- amorphous HfO2 with 6.7 OH per nm², then modified (OH replaced by F: 6.7 per nm²), recoil ejection of HfF4 from the surface, kick along the outward normal to the group HfF4 as a whole with ligands that it shared with its neighbours, which has 2 Hf-O and 3 F-Hf bonds to the surface and whose Hf lies 1.90 Å below the highest atom, 1.19 nm² cell at 0 K: DFT (r2SCAN) (remark: a learned potential made the glass) ⟨d(Hf-O)⟩ to the surface before the kick 2.02 Å, ⟨d(F-Hf)⟩ to the surface before the kick 2.08 Å, group-internal mean Hf–F bond length, pre-kick 2.07 Å, net charge of the group from Bader analysis before the impulse -0.20 e, net Bader charge of the kicked hafnium atom prior to recoil 2.71 e, mean Bader charge on the bonded Hf neighbors before the kick 2.67 e